DFT results

At the derived from AMSET without the carriers' screening of phonons (r2SCAN's bands fitted to HSE06's, with spin-orbit coupling), and from the phonons' Boltzmann equation (r2SCAN+rVV10) level, CdZn3S4 [I-42m, no. 121] (temperature: 900, bands: hse06, carriers: holes, doping: 19) shows a peak figure of merit with holes at 900 K for the lattice scaled from 300 K of 0.408.

At the derived from AMSET without the carriers' screening of phonons (r2SCAN's bands fitted to HSE06's, with spin-orbit coupling), and from the phonons' Boltzmann equation (r2SCAN+rVV10) level, AgCd2GaTe4 [I-42m] shows a peak figure of merit with holes at 900 K for the lattice scaled from 300 K of 1.40.

According to derived from AMSET without the carriers' screening of phonons (r2SCAN's bands fitted to HSE06's, with spin-orbit coupling), and from the phonons' Boltzmann equation (r2SCAN), Tl2Cu2HfS4 [C2/m, no. 12] has a peak figure of merit with holes at 900 K for the lattice scaled from 300 K of 0.95.

At the derived from AMSET without the carriers' screening of phonons (r2SCAN's bands fitted to HSE06's, with spin-orbit coupling), and from the phonons' Boltzmann equation (r2SCAN+rVV10) level, Ba2GeAs2 [P21/c, no. 14] shows a peak figure of merit with holes at 900 K for the lattice scaled from 300 K of 0.53.

According to derived from AMSET without the carriers' screening of phonons (r2SCAN's bands fitted to HSE06's, with spin-orbit coupling), and from the phonons' Boltzmann equation (r2SCAN), HgIn4P4S [R3m, no. 160] has a peak figure of merit with holes at 900 K for the lattice scaled from 300 K of 0.795.

According to derived from AMSET without the carriers' screening of phonons (r2SCAN's bands fitted to HSE06's, with spin-orbit coupling), and from the phonons' Boltzmann equation (r2SCAN+rVV10), GaAl4Sb5 [I-4, no. 82] (temperature: 300) has a peak figure of merit with holes at 900 K for the lattice scaled from 300 K of 0.317.

According to derived from AMSET without the carriers' screening of phonons (r2SCAN's bands fitted to HSE06's, with spin-orbit coupling), and from the phonons' Boltzmann equation (r2SCAN), SnGe2O6 [P42/mnm, no. 136] (temperature: 300) has a peak figure of merit with holes at 900 K for the lattice scaled from 300 K of 0.0212.

According to derived from AMSET without the carriers' screening of phonons (r2SCAN's bands fitted to HSE06's, with spin-orbit coupling), and from the phonons' Boltzmann equation (r2SCAN), Mg3WN4 [Pmn21, no. 31] has a peak figure of merit with holes at 900 K for the lattice scaled from 300 K of 0.032.

At the derived from AMSET without the carriers' screening of phonons (r2SCAN's bands fitted to HSE06's, with spin-orbit coupling), and from the phonons' Boltzmann equation (r2SCAN) level, Zn3Se2S [Cc, no. 9] shows a peak figure of merit with holes at 900 K for the lattice scaled from 300 K of 0.263.

According to derived from AMSET without the carriers' screening of phonons (r2SCAN's bands fitted to HSE06's, with spin-orbit coupling), and from the phonons' Boltzmann equation (r2SCAN+rVV10), TlBSe3 [Cc, no. 9] has a peak figure of merit with holes at 900 K for the lattice scaled from 300 K of 0.94.

At the derived from AMSET without the carriers' screening of phonons (r2SCAN's bands fitted to HSE06's, with spin-orbit coupling), and from the phonons' Boltzmann equation (r2SCAN) level, wurtzite-derived MgGeN2 shows a peak figure of merit with holes at 900 K for the lattice scaled from 300 K of 0.0168.

At the derived from AMSET without the carriers' screening of phonons (r2SCAN's bands fitted to HSE06's, with spin-orbit coupling), and from the phonons' Boltzmann equation (r2SCAN+rVV10) level, WTe2 [R3m, no. 160] shows a peak figure of merit with holes at 900 K for the lattice scaled from 300 K of 0.646.

At the derived from AMSET without the carriers' screening of phonons (r2SCAN's bands fitted to HSE06's, with spin-orbit coupling), and from the phonons' Boltzmann equation (r2SCAN+rVV10) level, SnP2S6 [R3, no. 146] shows a peak figure of merit with holes at 900 K for the lattice scaled from 300 K of 0.351.

According to derived from AMSET without the carriers' screening of phonons (r2SCAN's bands fitted to HSE06's, with spin-orbit coupling), and from the phonons' Boltzmann equation (r2SCAN+rVV10), CsYZnTe3 [Cmcm, no. 63] has a peak figure of merit with holes at 900 K for the lattice scaled from 300 K of 0.62.

According to derived from AMSET without the carriers' screening of phonons (r2SCAN's bands fitted to HSE06's, with spin-orbit coupling), and from the phonons' Boltzmann equation (r2SCAN), MgZn3Te4 [I-42m, no. 121] has a peak figure of merit with holes at 900 K for the lattice scaled from 300 K of 0.357.

According to derived from AMSET without the carriers' screening of phonons (r2SCAN's bands fitted to HSE06's, with spin-orbit coupling), and from the phonons' Boltzmann equation (r2SCAN), chalcopyrite BeSnAs2 has a peak figure of merit with holes at 900 K for the lattice scaled from 300 K of 0.441.